When Bi3In4S10 (P-1) is calculated with r2SCAN meta-GGA, the shear modulus is 23.4 GPa, the Young's modulus is 60.1 GPa, the Poisson ratio is 0.29, the density is 5.85 g/cm³, the hydrostatic bulk modulus is 46.2 GPa and the universal anisotropy index is 0.97.
When TmCd3 (Cmcm) is calculated with r2SCAN meta-GGA, the shear modulus is 30.6 GPa, the Young's modulus is 79.5 GPa, the Poisson ratio is 0.30, the density is 9.28 g/cm³, the hydrostatic bulk modulus is 65.3 GPa and the universal anisotropy index is 0.77.
We ran r2SCAN meta-GGA on YSc3Cu8 (P3m1) and found that its shear modulus is 43.8 GPa, its Young's modulus is 116 GPa, its Poisson ratio is 0.32, its density is 6.65 g/cm³, its hydrostatic bulk modulus is 110 GPa and its universal anisotropy index is 0.08.
We ran r2SCAN meta-GGA on TiTa3Mn8 (P3m1) and found that its shear modulus is 112 GPa, its Young's modulus is 249 GPa, its Poisson ratio is 0.11, its density is 10 g/cm³, its hydrostatic bulk modulus is 106 GPa and its universal anisotropy index is 0.04.
When Hf3RhN (Cmcm) is calculated with r2SCAN meta-GGA, the shear modulus is 90.3 GPa, the Young's modulus is 234 GPa, the Poisson ratio is 0.29, the density is 13.4 g/cm³, the hydrostatic bulk modulus is 189 GPa and the universal anisotropy index is 0.24.
When ScZnIn (P6_3mc) is calculated with r2SCAN meta-GGA, the shear modulus is 56.0 GPa, the Young's modulus is 135 GPa, the Poisson ratio is 0.21, the density is 6.21 g/cm³, the hydrostatic bulk modulus is 76.4 GPa and the universal anisotropy index is 0.11.
When Cu3TiO4 (P2/m) is calculated with r2SCAN+U, the shear modulus is 42.3 GPa, the Young's modulus is 116 GPa, the Poisson ratio is 0.37, the density is 5.47 g/cm³, the hydrostatic bulk modulus is 123 GPa and the universal anisotropy index is 4.0.
When AgC2O2 (P21/c) is calculated with r2SCAN+rVV10, the shear modulus is 11.7 GPa, the Young's modulus is 32.3 GPa, the Poisson ratio is 0.37, the density is 4.61 g/cm³, the hydrostatic bulk modulus is 41.3 GPa and the universal anisotropy index is 1.1.
When Y3PdAg2In3 (P-62m) is calculated with r2SCAN meta-GGA, the shear modulus is 39.9 GPa, the Young's modulus is 103 GPa, the Poisson ratio is 0.29, the density is 7.59 g/cm³, the hydrostatic bulk modulus is 83.7 GPa and the universal anisotropy index is 0.79.
When Mn2CrV3(PO4)6 (P1) is calculated with r2SCAN+U, the shear modulus is 60.9 GPa, the Young's modulus is 160 GPa, the Poisson ratio is 0.31, the density is 3.37 g/cm³, the hydrostatic bulk modulus is 144 GPa and the universal anisotropy index is 0.11.
As measured, Zn2(PO4)(OH) (P-1) has a density of 4.11 g/cm³ (tarbuttite, calculated from X-ray cell). When tarbuttite (zinc hydroxyphosphate) is calculated with r2SCAN meta-GGA, the shear modulus is 36.0 GPa, the Young's modulus is 93.6 GPa, the Poisson ratio is 0.30, the density is 4.15 g/cm³, the hydrostatic bulk modulus is 69.9 GPa and the universal anisotropy index is 0.99.
When Bi3Mn2O7 (P2_1) is calculated with r2SCAN+U, the shear modulus is 29.7 GPa, the Young's modulus is 74.2 GPa, the Poisson ratio is 0.25, the density is 8.05 g/cm³, the hydrostatic bulk modulus is 46.1 GPa and the universal anisotropy index is 0.77.